DFT results

A free-standing 3.1 nm thick (111) film of Cu (Fm-3m) (15 atomic layers, with 9 F atoms/nm² adsorbed in an ordered layer on the top face) was studied in RPBE on rescaled r²SCAN geometries (remark: this method missed its lab check on elements' work functions), where its (Φ_top + Φ_bottom)/2 equals 5.52 eV.

Within r²SCAN, a freestanding 3.05 nm (110) film of Nb (Im-3m) (13 monolayers) (remark: this method missed its lab check on elements' work functions) is found to have a work function of 4.57 eV.

Within rev-vdW-DF2, Ru(0001) slab with a CH3 adsorbate layer (surface cell area 1.02 nm²) is found to have a surface work function at 5.9 adsorbates/nm² of 3.84 eV, a q_Bader per adsorbate (average, 5.9 nm⁻²) of -0.32 e, a surface work function at 6.9 adsorbates/nm² of 4.08 eV, a q_Bader per adsorbate (average, 6.9 nm⁻²) of -0.31 e, a surface work function at 7.9 adsorbates/nm² of 4.34 eV and a q_Bader per adsorbate (average, 7.9 nm⁻²) of -0.29 e.

initially clean Mo(110) after adsorption of 14.3 H atoms per nm² (0.84 nm² surface cell) was studied in rev-vdW-DF2//r²SCAN+rVV10 (remark: r2SCAN+rVV10 missed its lab check on level shifts), where its work function equals 4.86 eV and its work function change relative to the unmodified surface equals 0.09 eV.

A free-standing 0.45 nm thick (111) film of Pt (Fm-3m) (2 atomic layers) was studied in r²SCAN on rescaled PBEsol geometries (remark: this method missed its lab check on elements' work functions), where its work function equals 5.66 eV.

pseudomorphic V on monolayer h-BN (overlayer coverage Θ = 1 monolayer) was studied in r²SCAN+rVV10, where its work function equals 5.79 eV, its d_min between first-ML atoms and substrate N equals 2.09 Å, its Bader charge per atom in the first layer equals 0.26 e, its abs(μ_spin) per atom (Hirshfeld, top layer) equals 0.00 Bohr magnetons and its E_d − E_F of the surface layer equals 0.76 eV.

Within r²SCAN, a freestanding 4.91 nm (111) film of CoSi2 (Fm-3m) (48 atomic planes, both surfaces ending in Si 0.77 Å above the adjacent Co plane as cut) (remark: this method missed its lab check on elements' work functions) is found to have a work function of 5.23 eV.

the Rh(211) surface with a 2,4-pentanedionate adlayer (1.07 nm² cell, acac: acetylacetonate) was studied in rev-vdW-DF2 (remark: a forced packing, past saturation), where its surface work function at 5.6 adsorbates/nm² equals 5.08 eV and its q_Bader per adsorbate (average, 5.6 nm⁻²) equals -0.51 e.

A freestanding [110]-oriented nanowire, 0.61 nm in diameter, of NiAl (Pm-3m) (Al5Ni5 per period, 10 atoms in total) was studied in r²SCAN (remark: this method missed its lab check on elements' work functions; magnetic here, unlike the bulk, perhaps spuriously), where its work function equals 4.30 eV.

a layer of adsorbed methylcyclopentadienyl on Ir(211) (surface cell area 1.09 nm²) was studied in rev-vdW-DF2 (remark: a forced packing, past saturation), where its surface work function at 3.7 adsorbates/nm² equals 3.62 eV and its q_Bader per adsorbate (average, 3.7 nm⁻²) equals -0.26 e.

Within r²SCAN+rVV10, pseudomorphic silver on platinum (110) (2 ML film) (remark: the slab's magnetism may be an artefact) is found to have a work function of 4.28 eV, a d_min between first-ML atoms and substrate Pt of 2.84 Å, a Bader charge per atom in the first layer of 0.14 e, an abs(μ_spin) per atom (Hirshfeld, top layer) of 0.00 Bohr magnetons and an E_d − E_F of the surface layer of -4.20 eV.

an adlayer of Cp on Al-terminated θ-CuAl2(001) (surface cell area 1.46 nm²) was studied in rev-vdW-DF2, where its surface work function at 0.7 adsorbates/nm² equals 3.90 eV, its q_Bader per adsorbate (average, 0.7 nm⁻²) equals -0.69 e, its surface work function at 1.4 adsorbates/nm² equals 3.95 eV, its q_Bader per adsorbate (average, 1.4 nm⁻²) equals -1.25 e, its surface work function at 2.1 adsorbates/nm² equals 4.05 eV and its q_Bader per adsorbate (average, 2.1 nm⁻²) equals -1.46 e.

Within PBEsol on rescaled r²SCAN geometries, a freestanding [2-1-10]-oriented nanowire, 0.83 nm in diameter, of MoP (P-6m2) (Mo6P6 per period, 12 atoms in total) (remark: this method missed its lab check on elements' work functions) is found to have a work function of 4.22 eV.

Within PBEsol on rescaled r²SCAN geometries, a freestanding 3.07 nm (111) film of Al3Sc (Pm-3m) (13 monolayers) (remark: this method missed its lab check on elements' work functions) is found to have a work function of 4.35 eV.

Within RPBE//r²SCAN+rVV10, initially clean Al(110) after adsorption of 4.4 H atoms per nm² (0.90 nm² surface cell) (remark: a rebuilt layer, which a real surface needn't reach; r2SCAN+rVV10 missed its lab check on level shifts) is found to have a work function of 4.42 eV and a work function change relative to the unmodified surface of 0.40 eV.

Within r²SCAN+rVV10, pseudomorphic Al on Re(0001) (2 monolayers) is found to have a work function of 4.16 eV, a d_min between first-ML atoms and substrate Re of 2.70 Å, a Bader charge per atom in the first layer of 1.08 e and an abs(μ_spin) per atom (Hirshfeld, top layer) of 0.00 Bohr magnetons.